{"compound": "tetragonal Ca-Pd-Au-Ga compound CaPdAuGa₂", "space_group": "P4/nmm", "system": "(100) surface plane, film thickness 6.3 Å", "method": "DFT (PBEsol)", "specific surface energy [J m⁻²]": 1.08}